First-principles data

| compound | case | theory | remark | O K-edge onset energy (σ = 0.25 Mb) [eV] | O K-edge XAS intensity-weighted average energy (IWAE, 528–548 eV) [eV] | energy of the absorption maximum in the single-peaked O K-edge spectrum [eV] |
|---|---|---|---|---|---|---|
| underdense amorphous InGaZnO4 of density 5.24 g/cm³ | O atom (neighbours Ga at 1.82 Å (which has 4 O), Zn at 2.01 Å (4 O), Zn at 2.01 Å (4 O), Zn at 2.09 Å (4 O)), pristine, quenched model 4, 1 eV broadening, energies calibrated against the measured ZnO peak | LAK with a full core hole on r2SCAN geometries | such values missed their lab check; a learned potential made the glass | 532.36 | 538.46 | 535.6 |